Simulation summary

Task: estimate the transition-state theory on r2SCAN+rVV10 result for the reaction Si-O + HF → Si-F + H-O of one molecule with one Si-O bond in bond-switching model of amorphous SiO2 at normal density (one site chosen for a low-lying TS, d(Si–O) = 1.64 Å, ∠Si–O–Si = 129°, 4 O on the attacked Si, 2 Si on the leaving O) (remark: not checked against measurements; the glass is a bond-switching model; the highest of 2 saddles; no tunnelling or back reaction).
Answer: lg A at 900 °C (prefactor A in s⁻¹, incl. ZPVE contribution) 12.2

Task: estimate the transition-state theory on r2SCAN+rVV10 result for the reaction Si-CH3 + HCl → Si-Cl + CH4 of one molecule with one Si-CH3 bond in a-SiCN:H (39 at.% H, Si36N22C28H54) (one typical scissile bond (1.87 Å), attack at Si bearing 1 H and 3 C, leaving-group C attached to 3 H and 1 Si at 105°, 113° and 114° to the scissile bond) (remark: not checked against measurements; the glass is a bond-switching model; the highest of 2 saddles; a higher saddle may lie on the way; no tunnelling or back reaction).
Answer: lg A at 900 °C (prefactor A in s⁻¹, incl. ZPVE contribution) 13.2

Task: estimate the transition-state theory on r2SCAN+rVV10 result for the reaction Si-O + HF → Si-F + H-O of one molecule with one Si-O bond in porous methylated silica glass (SiCOH) containing two CH3 groups per three Si (modeled by Si27C18O45H54) (site selected as typical, Si–O distance 1.62 Å, first shell of 3 O and 1 C for the attacked Si and 2 Si for the leaving O, Si–O–Si = 141°) (remark: not checked against measurements; the glass is a bond-switching model; no tunnelling or back reaction).
Answer: lg A at 25 °C (prefactor A in s⁻¹, incl. ZPVE contribution) 12.7, decadic logarithm of the rate coefficient in s⁻¹ for a molecule in the site neighbouring the bond at 400 °C 2.3, log10 of the number of reactions per bond per second at 400 °C when equilibrated with the gas at 1 bar -1.4, lg A at 400 °C (prefactor A in s⁻¹, incl. ZPVE contribution) 12.1, decadic logarithm of the rate coefficient in s⁻¹ for a molecule in the site neighbouring the bond at 900 °C 6.3 and log10 of the number of reactions per bond per second at 900 °C when equilibrated with the gas at 1 bar 1.5

Q: What does transition-state theory on r2SCAN+rVV10 give for the reaction Si-O + H2 → Si-H + H-O of one molecule with one Si-O bond in CH2-bridged OSG (SiCOH) with CH2 at 25% of the bridging sites (modeled as Si32C16O48H32) (attack on Si bonded to 3 O and 1 C, cleaving one 1.63 Å bond to O that bridges 2 Si at 138°, site chosen for low TS energy) (remark: not checked against measurements; the glass is a bond-switching model; no tunnelling or back reaction)?
A: The lg A at 25 °C (prefactor A in s⁻¹, incl. ZPVE contribution) is 9.4, the decadic logarithm of the rate coefficient in s⁻¹ for a molecule in the site neighbouring the bond at 400 °C is -7.7, the log10 of the number of reactions per bond per second at 400 °C when equilibrated with the gas at 1 bar is -10.1, the lg A at 400 °C (prefactor A in s⁻¹, incl. ZPVE contribution) is 9.4, the decadic logarithm of the rate coefficient in s⁻¹ for a molecule in the site neighbouring the bond at 900 °C is -0.6 and the log10 of the number of reactions per bond per second at 900 °C when equilibrated with the gas at 1 bar is -3.0.

Task: estimate the transition-state theory on r2SCAN+rVV10 result for the reaction Si-O + H2 → Si-H + H-O of one molecule with one Si-O bond in hydrogen-free a-SiOC containing 9 at.% carbon (Si42C10O64 cell) (one site chosen for a low-lying TS, d(Si–O) = 1.67 Å, ∠Si–O–Si = 158°, 4 O on the attacked Si, 2 Si on the leaving O) (remark: not checked against measurements; the glass is a bond-switching model; no tunnelling or back reaction).
Answer: lg A at 900 °C (prefactor A in s⁻¹, incl. ZPVE contribution) 9.0

Q: What does transition-state theory on r2SCAN+rVV10 give for the reaction Si-O + HCl → Si-Cl + H-O of one molecule with one Si-O bond in organosilicate glass (SiCOH) with CH3/Si = 1/3 (Si30C10O55H30 model) (attack on Si bonded to 3 O and 1 C, cleaving one 1.65 Å bond to O that bridges 2 Si at 122°, site chosen for low TS energy) (remark: not checked against measurements; the glass is a bond-switching model; rough, as the saddle's unstable mode wasn't resolved; no tunnelling or back reaction)?
A: The lg A at 25 °C (prefactor A in s⁻¹, incl. ZPVE contribution) is 10.5, the decadic logarithm of the rate coefficient in s⁻¹ for a molecule in the site neighbouring the bond at 400 °C is 1.9, the log10 of the number of reactions per bond per second at 400 °C when equilibrated with the gas at 1 bar is -1.7, the lg A at 400 °C (prefactor A in s⁻¹, incl. ZPVE contribution) is 11.0, the decadic logarithm of the rate coefficient in s⁻¹ for a molecule in the site neighbouring the bond at 900 °C is 5.9 and the log10 of the number of reactions per bond per second at 900 °C when equilibrated with the gas at 1 bar is 1.3.

Task: estimate the transition-state theory on r2SCAN+rVV10 result for the reaction Si-Si + H2O → Si-OH + H-Si of one molecule with one Si-Si bond in glassy SiO_x at x = 1.5 (Si44O66 structural model) (for a typical Si–Si bond of 2.33 Å, with 3 O and 1 Si neighbors on the attacked atom and 1 O and 3 Si on the leaving atom, whose other bonds make angles of 104°, 108° and 114° with this bond) (remark: not checked against measurements; the glass is a bond-switching model; other bonds change too; the highest of 2 saddles; no tunnelling or back reaction).
Answer: lg A at 25 °C (prefactor A in s⁻¹, incl. ZPVE contribution) 14.5, decadic logarithm of the rate coefficient in s⁻¹ for a molecule in the site neighbouring the bond at 400 °C -4.8, log10 of the number of reactions per bond per second at 400 °C when equilibrated with the gas at 1 bar -9.3, lg A at 400 °C (prefactor A in s⁻¹, incl. ZPVE contribution) 13.3, decadic logarithm of the rate coefficient in s⁻¹ for a molecule in the site neighbouring the bond at 900 °C 2.6 and log10 of the number of reactions per bond per second at 900 °C when equilibrated with the gas at 1 bar -3.0

Q: What does transition-state theory on r2SCAN+rVV10 give for the reaction Si-CH3 + HCl → Si-Cl + CH4 of one molecule with one Si-CH3 bond in amorphous SiC:H dielectric whose H atomic fraction is 42% (represented by Si40C44H60) (at one 1.87 Å bond picked for a low transition state, with the attacked Si bonded to 1 H and 3 C, and the leaving C to 3 H and 1 Si at angles of 107°, 112° and 114° to the bond) (remark: not checked against measurements; the glass is a bond-switching model; no tunnelling or back reaction)?
A: The lg A at 25 °C (prefactor A in s⁻¹, incl. ZPVE contribution) is 12.3, the decadic logarithm of the rate coefficient in s⁻¹ for a molecule in the site neighbouring the bond at 400 °C is 5.5, the log10 of the number of reactions per bond per second at 400 °C when equilibrated with the gas at 1 bar is -1.1, the lg A at 400 °C (prefactor A in s⁻¹, incl. ZPVE contribution) is 12.7, the decadic logarithm of the rate coefficient in s⁻¹ for a molecule in the site neighbouring the bond at 900 °C is 8.7 and the log10 of the number of reactions per bond per second at 900 °C when equilibrated with the gas at 1 bar is 2.3.